{"compound": "Zn4Ta2O9", "space_group": "P-3c1", "system": "carriers: electrons", "method": "HSE06 with spin-orbit coupling where it matters, at 300 K", "n-type DOS effective mass m_d* at the HSE06 level [mₑ]": 0.53}
{"compound": "Ba5Bi2O2", "space_group": "P4/mmm", "method": "HSE06", "computed bandgap energy [eV]": 0.7}
{"compound": "BaNi4O8", "space_group": "R-3m", "method": "a learned potential, on slabs that it relaxed and DFT didn't", "Wulff-averaged surface energy from slabs optimized by a machine learning interatomic potential without DFT relaxation [J/m2]": 0.88, "surface area share of the dominant form in the equilibrium morphology (slabs relaxed by ML potential, not DFT) [%]": 58, "flatness of the Wulff construction from slabs optimized with a machine-learned interatomic potential and not with DFT": 1.15, "elongation of the Wulff construction from slabs optimized with a machine learning interatomic potential but not with DFT": 1, "sphericity Ψ of the Wulff construction from slabs optimized with a machine-learned interatomic potential and not with DFT": 0.90}
{"compound": "Co2Ni2Ga3", "space_group": "R3", "method": "r2SCAN", "mass per unit volume [g/cc]": 8.95, "energy relative to competing phases [meV/atom]": 50, "E_coh per atom [eV per atom]": 4.15, "Fermi-level density of states [per eV per atom]": 0.39}